Crystal & Space group & System & Theory & Remark & Result \\
\hline
glassy ZrSiO$_{4}$ & - & reaction Zr-O + H2O → Zr-OH + H-O of one molecule with one Zr-O bond, molecular precursor state for attack at Zr bonded to 5 O, leaving O bonded to 3 Zr at 98° and 149° to the target bond, a single 2.09 Å bond selected for low TS energy & r²SCAN+rVV10 & a learned potential made the glass; other bonds change too & Zr(attacked)–O(leaving) distance 2.14 Å; d(Zr–O) between the attacked atom and the O from the molecule 2.54 Å; distance of the transferred hydrogen atom from the molecule's oxygen atom 0.98 Å; distance d(O–H) between the leaving and transferred atoms 2.47 Å \\
SnO2 (P42/mnm) with Mo on 3.12% of the Sn sites (8.6×10²⁰ cm⁻³) & - & periodic array of neutral dopants, at the undoped r2SCAN lattice, no spin-orbit coupling & DFT (r2SCAN) & not checked against measurements; dopant states pin the Fermi level, so the carrier count is an estimate & net magnetisation per impurity atom 1.93 μB; Mo local moment 1.62 μB; magnetic moment on the atoms neighboring Mo 0.01 μB \\
reaction Hf(HN(CH3)2)(N(CH3)2)2(NH)* → Hf(N(CH3)2)2(NH)* + HN(CH3)2* on Hf/N-terminated HfN(100) & - & - & r²SCAN+rVV10//rev-vdW-DF2 & this method puts whole depositions too far uphill; the program warned about an electronic state & energy change of the surface reaction, each species adsorbed on its own -0.01 eV \\
β-Si3N4(0001) with 6.0 NH2 and 6.0 NH per nm² & - & N atom (in C2H7GaN; bonded to 2 H and Ga; accepting 2 H bonds from N, donating an H bond to N) of the adsorbed product of the step N-GaEt2* + NH3 → N-GaEt(NH2)* + C2H6 (earlier: GaEt3 binds at N-H and loses Et as C2H6), coverage 0.67 per nm² & HSE06 ΔSCF on r²SCAN+rVV10 geometries & not checked against measurements; the product may have lower forms & N 1s CLS relative to N coordinated to 3 H in an isolated NH$_{3}$ molecule -4.29 eV \\
amorphous In-Ga-Zn oxide (In:Ga:Zn = 5:1:6) & - & In atom (bonded to 6 O; 2.61 Å from the defect) at interstitial H (charge -1; as a hydroxyl; nearest metals In at 2.6 Å, In at 2.7 Å, In at 2.7 Å, Zn at 2.8 Å and Ga at 2.9 Å) & DFT (r2SCAN) & such values missed their lab check, which had only other elements; a learned potential made the glass; metals trap two of the electrons, and in HSE06 such forms are almost never as stable as charge +1; includes a lasting rearrangement of the glass & quadrupole coupling constant C_Q of ¹¹⁵In 138 MHz; electric field gradient asymmetry parameter 0.08 \\
dual cation-doped m-ZrO$_{2}$ (P21/c) with Y on 6.25% and Ti on 3.12% of cation sites and charge-compensating vacancies on 1.56% of O sites & - & relaxed lattice parameters and positions (zero stress), one Zr$_{29}$Y$_{2}$TiO$_{63}$ SQS, no configurational averaging & HSE06 on r²SCAN+rVV10 geometries & not checked against measurements & HOMO offset relative to the polar orthorhombic Pca2_1 phase, with levels aligned at the anions 0.00 eV; conduction band minimum relative to that of the polar Pca21 phase (aligned at the anions) -0.01 eV \\
orthorhombic TiSi$_{2}$ & Fddd & Li in solid solution, rich conditions defined by equilibrium with the elemental solids or by vacancy formation energies falling to zero, other intermetallic or compound phases disregarded & RPBE on r²SCAN geometries & the same calculation in r2SCAN missed its lab check & Q (V_Si mechanism, equilibrium, Ti-rich, from the most stable site) 2.16 eV; Si-rich equilibrium activation enthalpy of diffusion via V_Si, with its most stable site as the zero of energy 3.31 eV \\
α-cristobalite SiO2(101) with 4.9 single silanols per nm² & - & Cl atom (in CHCl3MoO2; bonded to Mo; Cl-Mo 2.29 Å; one of 2 alike) of the adsorbed product of the step O-MoCl4* + HCOOH → O-MoCl3(O2CH)* + HCl (earlier: MoCl5 binds at O-H and loses Cl as HCl), coverage 0.61 per nm² & HSE06 ΔSCF on r²SCAN+rVV10 geometries & not checked against measurements; the product may have lower forms & ΔBE(Cl 2p3/2) vs. Cl bonded to H in HCl(g) -2.49 eV \\
substitutional Ga on one Si site 4.2 Å below the Si-terminated TaSi$_{2}$(10$\bar{1}$2) surface & - & - & RPBE on rescaled rev-vdW-DF2 geometries & the same calculation in rev-vdW-DF2 missed its lab check on pure metals & E$_{subst}$ for Ga replacing Si, with μ(Ga) = E(GaH$_{3}$, gas) − (3/2)E(H$_{2}$, gas) and μ(Si) = E(solid Si) per atom -0.59 eV \\
wurtzite Zn0.67Mg0.33O with uncompensated vacancies on 6.25% of the O sites & - & stress-free, one quasi-random Zn32Mg16O45 cell, uniform polarization reversal through the layered hexagonal structure & DFT (LDA) & not checked against measurements & ferroelectric switching barrier 66.9 meV per formula unit; reaction energy of polarization switching, E$_{final}$ − E$_{initial}$, without dopant rearrangement 0.4 meV per formula unit; half of the polarisation reversal 2P_s along the c-axis 86.0 μC/cm2 \\
Si(100)-(2×1), with one H on each dimer atom & - & etch step (*Si)2(*SiH)Si(OH) + H2O(g) + H2O(g) → (*Si)(*SiH)Si(OH)2 + *SiH + H2O(g) (H2O breaking the Si-Si back bond, with a second H2O as the proton's relay), 1.18 nm² cell & transition-state theory on rev-vdW-DF2//r²SCAN+rVV10 & r2SCAN+rVV10 missed its lab check on barriers & log10 of the surface reaction rate constant in s⁻¹ at 25 °C, from the adsorbed state -14.5; log10 of the surface reaction rate constant in s⁻¹ at 250 °C, from the adsorbed state -3.8; log10 of the surface reaction rate constant in s⁻¹ at 600 °C, from the adsorbed state 1.8 \\
bare Ru(0001) & - & reaction Hf(NMe2)4 → C8H23HfN4* + H* (by C-H scission; Hf(NMe2)4 = tetrakis(dimethylamido)hafnium) at a full inhibitor layer of methanesulfonic acid (bound by MeSO3H → CH3SO3* + ½ H2; 5.7 per nm²), less one molecule per cell,, 1.57 nm² cell & r²SCAN+rVV10 & not checked against measurements; the inhibitors move aside, over an unknown barrier & transition-state energy relative to the separated reactants -0.60 eV; activation barrier from the adsorbed state 0.77 eV; ΔE$_{TS}$ = E$_{TS}$(with inhibitor) − E$_{TS}$(without inhibitor), best site on each surface 2.97 eV \\